Simulation summary

Compound & Functional & Specific resistance [fΩ m²] \\
\hline
a Σ3(111) grain boundary in Rh with its roomy atom taken out and its tight atom taken out, in a 3-fold cell & r2SCAN (CP2K, on a learned potential's structure) & 0.6829 \\
(10-14) GB in Ru (model 2) & LDA (CP2K, unrelaxed, basis: double-ζ polarised, transmission mesh ang: 130) & 0.5111 \\
Cu Σ3(111) GB + V_Cu (loose site) + S_Cu (tight site) in a 4× cell & r2SCAN (CP2K, on a learned potential's structure) & 0.7396 \\
W Σ13(510) GB with S substituted for W at the open site & r2SCAN (our DFT code, on a learned potential's structure) & 1.420 \\
Σ = 13 (510) molybdenum grain boundary with S inserted in cavity 1 and a second S in place of the tightly packed Mo atom & LDA (SIESTA, on a learned potential's structure, single-ζ) & 1.250 \\
(11-23) grain boundary in Ru with F at interstitial sites 1 and 2 & LDA (SIESTA, on a learned potential's structure, single-ζ) & 0.8914 \\
Σ = 3 (111) boundary in tungsten with H_W at the site of small free volume & LDA (CP2K, on a learned potential's structure) & 1.620 \\
Σ5(310) grain boundary in Cu (structure 2) & LDA (SIESTA, on a learned potential's structure, single-ζ) & 0.1955 \\
Σ13 coincidence site lattice boundary on the (510) plane in molybdenum & LDA (SIESTA, on a learned potential's structure, single-ζ) & 0.5144 \\
Rh Σ5(210) GB with interstitial P (site 1) and a vacancy (expanded site) & LDA (CP2K, on a learned potential's structure) & 0.7542 \\
Σ5(210) rhodium grain boundary with fluorine occupying interstitial position 1 & LDA (CP2K, on a learned potential's structure) & 0.4889 \\
(20-21) grain boundary in ruthenium with oxygen occupying interstitial position 1 & LDA (SIESTA, on a learned potential's structure, single-ζ) & 0.767 \\
Σ7(123) GB in W with O_i in void 1 and Si_W at the large-volume site & LDA (SIESTA, on a learned potential's structure, basis: double-ζ polarised, reach ang: 12, transmission mesh ang: 140) & 1.445 \\
Σ13(510) grain boundary in molybdenum with oxygen occupying interstitial position 1 and carbon occupying interstitial position 3 & LDA (SIESTA, unrelaxed, minimal basis) & 0.5989 \\
a Σ5(210) grain boundary in Mo with C in hole 3 and S for its tight atom & r2SCAN (our DFT code, on a learned potential's structure) & 1.356 \\
(10-12) grain boundary in Ru with interstitial C at site 3 and substitutional C at the tight site & r2SCAN (our DFT code, on a learned potential's structure) & 0.5296 \\
a Σ13(320) grain boundary in Ir & LDA (CP2K, on a learned potential's structure) & 0.3851 \\
a Σ5(310) grain boundary in W with Si for its roomy atom & r2SCAN (our DFT code, on a learned potential's structure) & 2.217 \\
Σ5(310) GB in Cu with Si substituted at the compressed site & r2SCAN (our DFT code, on a learned potential's structure, lead ang: 30, transmission mesh ang: 180) & 0.4188 \\
(11-22) boundary between ruthenium grains with O inserted in cavity 2 and C in cavity 3 & LDA (SIESTA, on a learned potential's structure, single-ζ) & 0.6832 \\
a (11-23) grain boundary in Ru with S for its tight atom & LDA (SIESTA, unrelaxed, basis: double-ζ polarised) & 0.8355 \\
Σ11(113) grain boundary in Cu with C at interstitial site 1 (4-fold supercell) & LDA (SIESTA, unrelaxed, basis: double-ζ polarised) & 0.3345 \\
a Σ9(221) grain boundary in Cu with O for its roomy atom and its tight atom taken out & LDA (SIESTA, on a learned potential's structure, single-ζ) & 1.001 \\
C-decorated Σ3(112) GB in Mo (interstitial position 1) & LDA (SIESTA, on a learned potential's structure, single-ζ) & 0.8942 \\